Formula; Symmetry; Case; Theory; Remark; Result; measured
wurtzite SiGe; -; -; HSE06; -; calculated energy band gap 1.01 eV; Si0.5Ge0.5 (alloy, amorphous): optical gap = 1.45 eV (film, hydrogenated a-Si,Ge:H, about 50 at.% Ge, glow discharge, Tauc plot)
Sn2Au2CuMn3; Amm2; uniaxial [100] strain of -1%; vdW-DF-C09; -; "electronic DOS in a window of about ±0.2 eV centered on the Fermi energy 0.653 states/eV per atom; near-EF spin polarization -13.83 %; largest single-site spin moment (m_max) 3.113 Bohr magnetons; E(ε) − E(0) 0.161 meV/atom; applied uniaxial stress (σ > 0 for tension) -1.050 GPa"; -
Cd2HgS2Se; P3m1; -0.8% biaxial strain in the (0001) plane; PET-OMAD-S (machine-learned potential); without LO-TO splitting; highest Γ-point phonon frequency 284 cm⁻¹; -
4H-GeC; -; (0001)-plane biaxial strain: +1%; r2SCAN; -; lowest optical-branch frequency at the BZ center (negative for an imaginary mode) 123.4 cm⁻¹; -
Ir2CoSi6; P-3m1; -; MACE-MPA-0 (machine-learned potential); -; formation enthalpy -0.48 eV atom⁻¹; -
Mn3Hg2O8; C2/m; -; CHGNet 0.3.0 (machine-learned potential); without LO-TO splitting; highest Γ-point phonon frequency 527 cm⁻¹; -
BiAsS2; P3m1; -; PBE+D3(BJ); -; "calculated density 6.201 g cm⁻³; mean nearest-neighbour distance 2.673 Å; lattice constant a 3.874 Å; c 21.52 Å; mean radius of the first coordination shell around the sulfur site 2.786 Å"; -
Ti3HfO8; Cmmm; uniaxial [010] strain of +0.75%; PBE; -; volume per atom 11.2 Å³ per atom; -